With HSE06, we obtain for S on N's site next to Ti on Al's site in wurtzite AlN (P63mc) (charge 0, spin 1, about C3v symmetry) a net spin on all the Al atoms of 0.22 electrons, a net spin on all the N atoms of 0.22 electrons, a net spin on all the S atoms of 0.07 electrons and a net spin on all the Ti atoms of 1.48 electrons.
With r2SCAN+rVV10, we obtain for one N2 molecule on free-standing pristine graphene (at the transition state for passing through) (remark: bonds of the sheet break open; the gas bonds to the opening on its way, and may stay there) a harmonic wavenumber of the guest with the sheet held still (highest mode) of 1491 cm-1, a harmonic wavenumber of the guest with the sheet held still (2nd highest mode) of 1313 cm-1, a harmonic wavenumber of the guest with the sheet held still (3rd highest mode) of 1234 cm-1, a harmonic wavenumber of the guest with the sheet held still (4th highest mode) of 896 cm-1, a harmonic wavenumber of the guest with the sheet held still (5th highest mode) of 546 cm-1 and a real wavenumber along the path with the sheet held still of 234 cm-1.
Calculations on the reactant complex of the gas-phase ligand exchange Cu(iPr-amd) + SiH2I2 → CuI + SiH2IN(C(CH3)(NCH(CH3)2))(CH(CH3)2) (singlet; iPr-amd: N,N'-diisopropylacetamidinate) with ωB97X-D3(BJ) yield a Cu-N distance (bond that the reaction breaks) of 1.99 Å, a Cu-N Mayer bond order (bond that the reaction breaks) of 1.06, a Si-I distance (bond that the reaction breaks) of 2.41 Å, a Si-I Mayer bond order (bond that the reaction breaks) of 1.16, a Cu-I distance (bond that the reaction forms) of 3.36 Å and a Cu-I Mayer bond order (bond that the reaction forms) of 0.07.
Calculations on a Zn atom (bonded to 4 O; 3.43 Å from the defect) at an O vacancy (charge 0; the missing O was bonded to 1 Ga and 2 Zn; nearest metals Zn at 1.6 Å, Zn at 1.6 Å, Ga at 1.6 Å, Zn at 3.2 Å and Zn at 3.4 Å) in amorphous gallium zinc oxide with an atomic Ga:Zn ratio of 1:5 with r2SCAN (remark: such values missed their lab check; a learned potential made the glass) yield a quadrupole coupling C_Q of ⁶⁷Zn of 21.8 MHz and a field-gradient asymmetry η of 0.49.
Calculations on the reaction Ru(Me-amd)2(CO)2* → Ru(Me-amd)2(CO)* + CO* on Ru(0001) precovered with 3.8 NH per nm² (1.59 nm² cell, Me-amd: N,N'-dimethylacetamidinate) with rev-vdW-DF2 (remark: this method missed its lab check on clean surfaces' barriers; the clean surface was searched harder than the layer; it binds differently on the clean surface) yield an energy of the transition state less that on the clean surface, both relative to the gas of 1.09 eV.
With ωB97M-V//r2SCAN+rVV10, we obtain for the reaction OH* + N2H4 → NHNH2* + H2O (surface group's replacement) on hydroxylated hexagonal La$_2$O$_3$(0001) surface with 10.0 OH/nm² (1.20 nm² cell) (remark: not checked against measurements) an adsorption energy before reaction (negative if bound) of -0.82 eV, a reaction energy (from the separated reactants to the separated products) of 0.79 eV, a reaction energy (from the separated reactants to the separated products, at the best site found) of 0.66 eV, a reaction energy (from the separated reactants to the adsorbed products, before desorption) of 0.32 eV and a desorption energy of the gaseous product of 0.46 eV.
Calculations on the reaction MoCp2Cl2(g) + 5/4 HCOOH(g) → Mo(s) + 7/4 CpH(g) + 5/2 CO(g) + 2 HCl(g) with ωB97M(2) with measured sublimation enthalpies (remark: the same calculation in ωB97M-V missed its lab check) yield a reaction enthalpy at 298 K of 2.93 eV.
With r2SCAN+rVV10, we obtain for the band of the wag of CH2 bonded to C and N (mixed with the umbrella of CH3 bonded to C; the lower in wavenumber of 2 such; one mode per cell) at the reacting site after the step O-H* + SiMe3(NEt2) → O-SiMe2(NEt2)* + CH4 on α-cristobalite SiO2(101) with 4.9 single silanols per nm² (1.6 nm² cell) (remark: not checked against measurements; the product may have lower forms) an infrared intensity (per cell, field normal to the surface) of 1.0 km/mol.
With harmonic transition-state theory on optB88-vdW//rev-vdW-DF2, we obtain for the reaction Ru(C6H6)(chd)* → Ru(cyclo[CCHCHCHCHCH])(chd)* + H* on Al-terminated RuAl(100) precovered with 16.1 H per nm² (1.61 nm² cell, chd: 1,3-cyclohexadiene) (remark: the same calculation in rev-vdW-DF2 missed its lab check on clean surfaces' barriers; the barrier may be too high, as the path starts above the reactants' lowest state; may be too fast, as any rise to the separated fragments isn't counted) a log10 of the forward rate constant in s⁻¹ (200 °C) of 1.1, a log10 of the forward rate constant in s⁻¹ (300 °C) of 3.2 and a log10 of the forward rate constant in s⁻¹ (400 °C) of 4.7.
Calculations on As on O's site in monoclinic ZrO2 (P21/c) (on the O site with 3 Zr neighbours at a mean 2.09 Å, net spin 1 μB at charge +6 and 0 μB at charge +5, in a metastable form at charge +6) with DD-r2SCAN (remark: it has rearranged away from the named sites; one charge is never the lowest (negative U); an unsure charge correction; the host also self-traps holes; such barriers missed their lab check, and real ones can be far lower) yield a classical capture barrier from the configuration-coordinate curves (hole capture at charge +5) of 0.14 eV and a Marcus capture barrier (hole capture at charge +5) of 0.15 eV.
Calculations on a free-standing 0.67 nm thick (100) film of niobium phosphide (I4$_1$md) (4 atomic layers, with 2.6 Cl atoms/nm² adsorbed in an ordered layer on the top face, 300 K, current along [001]) with PBEsol on rescaled r2SCAN geometries (remark: not checked against measurements) yield a ballistic conductance per width of 2.05 G₀/nm, a ballistic conductance per cross-sectional area of 0.239 ×10¹⁵ S/m², a ratio to the bulk's ballistic conductance per area of 8.90, a ratio to the bulk's conductivity (at the same constant relaxation time) of 6.42 and a ratio to the clean film's ballistic conductance (along the same crystal direction) of 0.869.
With DD-PBE0 on HSE06 geometries, we obtain for Li on Ga's site next to Zn on Ga's site in wurtzite GaN (P63mc) (charge -1, spin 1, about Cs symmetry, nucleus: Ga with 4 N at 1.90 to 1.95 Å, 1.95 Å from the atom with the most spin, mean of 2 alike) a quadrupole coupling eQVzz/h of ⁶⁹Ga of 17.6 MHz and a net spin on the atom (in its Voronoi cell) of -0.005 electrons.